We ran DFT (r2SCAN) on a (110)-oriented surface of Y$_{4}$GaGe$_{3}$ in Pmm2 and found that its surface energy is 1.11 J/m^2. We ran r2SCAN+U+rVV10 on a (111)-oriented surface of Ca$_{4}$MgFe$_{8}$O$_{17}$ in P1 (remark: may be polar) and found that its surface energy is 1.56 J/m^2. We ran r2SCAN+U on Dy2FeSbO7 in Imma and found that its density ρ is 7.63 g/cc and its energy above the convex hull of competing phases is -2 meV per atom. When Hg$_{2}$In$_{2}$Te in R$\bar{3}$m is calculated with r2SCAN+rVV10, the volume per atom is 28.2 Å^3/atom. When Co$_{4}$Ga$_{3}$Ge in P4/mmm is calculated with DFT (r2SCAN), the formation energy is -0.12 eV per atom. When Ta$_{3}$WC$_{2}$ in P$\bar{3}$m1 is calculated with DFT (r2SCAN), the volume per atom is 13.4 Å^3/atom. We ran DFT (r2SCAN) on Sr$_{16}$Al$_{24}$O$_{48}$TeSe$_{3}$ in F$\bar{4}$3m and found that its density ρ is 3.24 g/cc, its energy above the convex hull of competing phases is 3 meV per atom and its atomization energy per atom is 6.07 eV per atom. We ran r2SCAN+U on 12R-Rb2LiFeF6 in R-3m and found that its density ρ is 4.05 g/cc and its energy above the convex hull of competing phases is -9 meV per atom. When a (11$\bar{2}$1)-oriented surface of TiNb$_{2}$O$_{6}$ in P321 is calculated with DFT (r2SCAN), the surface energy is 1.07 J/m^2. In the lab, NaZr2(PO4)3 (R-3c) shows a density of 3.21 g/cm³ (single crystal, directly measured density). When NaZr2(PO4)3 in R-3c is calculated with DFT (r2SCAN), the density ρ is 3.17 g/cc, the energy above the convex hull of competing phases is -41 meV per atom and the atomization energy per atom is 6.10 eV per atom. When ordered Cd$_{0.25}$Zn$_{0.75}$Te in R3m is calculated with r2SCAN+rVV10, the formation energy is -0.52 eV per atom. We ran r2SCAN+rVV10 on SrGdCuSe$_{3}$ in Pnma and found that its density ρ is 6.16 g/cc, its energy above the convex hull of competing phases is -43 meV per atom and its atomization energy per atom is 4.86 eV per atom. When Sc3As2Te in I4/mmm is calculated with DFT (r2SCAN), the formation energy is -1.49 eV per atom. When a (20$\bar{2}$1)-oriented surface of ordered Hf$_{0.25}$Zr$_{0.75}$ in P6$_{3}$/mmc is calculated with DFT (r2SCAN) (remark: on (20−21), with the saddle 0.48 eV below the gas), the kinetic barrier to dissociative adsorption of H$_{2}$ gas with the r2SCAN meta-GGA is 0 eV. We ran DFT (r2SCAN) on a (103)-oriented surface of Nd$_{2}$PtO$_{4}$ in I4/mmm and found that its vacuum work function is 5.09 eV. When a (112)-oriented surface of ordered ZnSe$_{0.5}$S$_{0.5}$ in P$\bar{4}$m2 is calculated with the study of adsorption in HSE06 (starting from r2SCAN's structures), the E$_{ads}$ of CO (HSE06) is -0.25 eV. When HfSnO$_{4}$ in Cmmm is calculated with r2SCAN+rVV10, the Fröhlich coupling constant for electrons is 1.47, the Fröhlich polaron binding energy for electrons is 113.3 meV, the phonon-renormalised electron mass (Fröhlich polaron) is 0.479 m_0, the hole Fröhlich coupling constant α is 3.22, the large hole polaron binding energy is 255.0 meV and the effective mass of the large hole polaron is 3.518 m_0. When CdIn$_{4}$Sb$_{4}$S in Cm is calculated with the study of doping limits (r2SCAN+rVV10, against HSE06's band edges), the p-type pinning energy relative to the VBM is -0.06 eV and the n-type doping limit below the conduction band minimum is -0.30 eV. We ran r2SCAN+rVV10 on Ag$_{2}$CdGeTe$_{4}$ in I$\bar{4}$ and found that its net spin moment is 0.00 μ_B/atom. We ran DFT (PBEsol) on Ta$_{4}$W in I4/m and found that its bulk modulus B$_{0}$ is 225 GPa. When Bi4Te3S3 in R-3m is calculated with r2SCAN+rVV10, the G is 19 GPa and the Young's modulus (Y) is 48 GPa. When La$_{2}$Ir$_{2}$O$_{7}$ in Fd$\bar{3}$m is calculated with DFT (r2SCAN), the density ρ is 8.90 g/cc, the energy above the convex hull of competing phases is 22 meV per atom, the atomization energy per atom is 6.02 eV per atom and the density of states at the Fermi level is 0.38 per eV per atom. We ran RPBE on a (001)-oriented surface of ZrPt$_{2}$Cu in Pmmn and found that its non-dissociative H$_{2}$O adsorption energy with the RPBE functional is -0.24 eV. We ran DFT (r2SCAN) on Ti24Al8C31 in P4/mmm (no spin) and found that its volume per atom is 10.2 Å^3/atom.